Simulation summary

radium oxide (RaO) (#225), Cs substitutional on Ra (Cs(Ra)), 1 in 16 | DFT (r2SCAN) (remark: doubtful) | M_tot per cell: 0.994 μB
FeLa₂NaO₆ (#148), Mn substitutional on Fe (Mn(Fe)), 1 in 4 | vdW-DF-cx | M_tot per cell: 11 μB | largest on-site spin moment: 2.293 μB
Ga₄MgO₈Zn (#12), Cd substitutional on Ga (Cd(Ga)) (4-fold site), 1 in 8 | BEEF-vdW | M_tot per cell: 0.997 μB | largest on-site spin moment: 0.216 μB
Ca₂O₃V (#12), neutral O vacancy (Vac(O)) (next to 3 Ca and 3 V), 48-atom cell | r2SCAN+D3(BJ)-ATM | M_tot per cell: 0.000 μB | largest on-site spin moment: 2.316 μB
barium metatitanate (BaTiO₃) (#20), Fe substitutional on Ti (Fe(Ti)) (site 1 of 2), 1 in 6 | MS0 | M_tot per cell: 2 μB | largest on-site spin moment: 1.667 μB
F₆RuTl (#148), Pb substitutional on Ru (Pb(Ru)), 1 in 4 | r2SCAN+rVV10 | M_tot per cell: 8 μB | largest on-site spin moment: 1.763 μB
Al₂As₃In₄P₃ (#156), Fe substitutional on Al (Fe(Al)) (site 1 of 2), 1 in 8 | r2SCAN+rVV10 | M_tot per cell: 5 μB | largest on-site spin moment: 3.680 μB
Al₃As₃Ga₅P₅ (#1), neutral Ga vacancy (V(Ga)) (site 3 of 5), 32-atom cell | PBEsol+D3(BJ) (remark: doubtful: the moment doesn't fit the electron count, so bands are partly filled on this k-mesh) | M_tot per cell: 0.554 μB | largest on-site spin moment: 0.064 μB
InAl4BAs6 (P3m1), Ge substituting for As (site 4 of 6), 1 in 24 | hybrid DFT (HSE06) (remark: doubtful) | M_tot per cell: 0.000 μB | largest on-site spin moment: 0.000 μB
Al₃Ga₂P₈Sc₃ (#35), neutral Sc vacancy (V(Sc)) (site 2 of 2), 32-atom cell | DFT-PBEsol (remark: doubtful: the cell, or its vacuum, may be too small for this result) | M_tot per cell: 0.332 μB | largest on-site spin moment: 0.049 μB
AgCsS₃Te (#14), Cd substitutional on Ag (Cd(Ag)), 1 in 4 | DFT (LDA) (remark: doubtful) | M_tot per cell: 0.307 μB | largest on-site spin moment: 0.025 μB
SiSn₂Sr₆ (#157), neutral Sn vacancy (V(Sn)), 27-atom cell | DFT-PBEsol (remark: doubtful) | M_tot per cell: 0.243 μB | largest on-site spin moment: 0.007 μB
Cl₈I₃Sb (#2), Se substitutional on I (Se(I)) (next to 2 I), 11.1% Se | r2SCAN+D3(BJ) | M_tot per cell: 1 μB | largest on-site spin moment: 0.205 μB
FeIr₃ (#221), Sn substitutional on Ir (Sn(Ir)), 1 in 24 | DFT (r2SCAN) (remark: doubtful) | M_tot per cell: 30.46 μB
chalcopyrite cadmium germanium diarsenide, Ni substitutional on Cd (Ni(Cd)), 1 in 8 | DFT (r2SCAN) (remark: doubtful: the moment doesn't fit the electron count, so bands are partly filled on this k-mesh) | M_tot per cell: 1.777 μB | largest on-site spin moment: 0.904 μB
Cd₂MgS₂Se (#44), Sb substitutional on Se (Sb(Se)), 1 in 5 | TM | M_tot per cell: 1 μB | largest on-site spin moment: 0.236 μB
Br₆CaIn₂Pb (#146), neutral In vacancy (V(In)) (site 2 of 2), 30-atom cell | rVV10 | M_tot per cell: 1 μB | largest on-site spin moment: 0.324 μB
calcium metagermanate perovskite (#62), K substitutional on Ca (K(Ca)), 25% K | SCAN (remark: doubtful: the moment doesn't fit the electron count, so bands are partly filled on this k-mesh) | M_tot per cell: 0.618 μB | largest on-site spin moment: 0.078 μB
Al₂Fe₃Si₃ (#2), Mo substitutional on Al (Mo(Al)) (13-fold site), 1 in 8 | DFT-PBEsol (remark: doubtful) | M_tot per cell: 0.920 μB | largest on-site spin moment: 0.246 μB
B₂NiO₆V (#148), Au substitutional on Ni (Au(Ni)), 1 in 4 | DFT (r2SCAN) (remark: not the ground state) | M_tot per cell: 9 μB | largest on-site spin moment: 1.708 μB
Ba₂NbO₆Tl (#148), neutral antisite Tl on the Ba sublattice (Tl(Ba)), 30-atom cell | SOGGA11 (remark: doubtful: the moment doesn't fit the electron count, so bands are partly filled on this k-mesh) | M_tot per cell: 0.875 μB | largest on-site spin moment: 0.264 μB
LN-type zinc tin trioxide, Au substitutional on Sn (Au(Sn)), 1 in 8 | DD-r2SCANH | M_tot per cell: 1 μB | largest on-site spin moment: 0.540 μB
lithium magnesium nitride (LiMgN) (#216), Cd substitutional on Li (Cd(Li)), 1 in 16 | Hartree-Fock (remark: doubtful) | M_tot per cell: 0.000 μB | largest on-site spin moment: 0.000 μB
indium digermanate (In₂Ge₂O₇) (#227), Ru substitutional on Ge (Ru(Ge)), 1 in 8 | r2SCAN+rVV10 | M_tot per cell: 2 μB
Cs₂F₆NaTl (#225), neutral Cs vacancy (V(Cs)), 40-atom cell | PBEsol+D3(BJ) | M_tot per cell: 1 μB | largest on-site spin moment: 0.040 μB
cubic Na3PSe4 (I-43m), Sb substituting for Se, 1 in 16 | DFT-PBEsol | M_tot per cell: 1 μB | largest on-site spin moment: 0.251 μB
pyrite-type GeN₂, Au substitutional on Ge (Au(Ge)), 1 in 8 | DFT-PBEsol (remark: doubtful) | M_tot per cell: 0.335 μB | largest on-site spin moment: 0.115 μB
cesium tribromocuprate(II) (CsCuBr₃) (#139), neutral Br vacancy (V(Br)) (site 2 of 2), 30-atom cell | DFT-PBEsol | M_tot per cell: 0.972 μB | largest on-site spin moment: 0.266 μB
PtNi3O6 (R3), neutral O vacancy (site 2 of 2), 40-atom cell | r2SCAN+rVV10 | M_tot per cell: 0.000 μB | largest on-site spin moment: 1.622 μB
half-Heusler CoSnTa (#216), Al substitutional on Sn (Al(Sn)), 1 in 8 | DFT (r2SCAN) (remark: doubtful: the moment doesn't fit the electron count, so bands are partly filled on this k-mesh) | M_tot per cell: 0.778 μB | largest on-site spin moment: 0.113 μB
laitakarite (Bi4Se3) (R-3m), Fe substituting for Bi (3-fold site), 25% Fe | rVV10 (remark: doubtful: the moment doesn't fit the electron count, so bands are partly filled on this k-mesh) | M_tot per cell: 2.25 μB | largest on-site spin moment: 2.478 μB
MgB2S4 (I4/m), neutral Mg vacancy, 56-atom cell | Hartree-Fock | M_tot per cell: 0.000 μB | largest on-site spin moment: 0.000 μB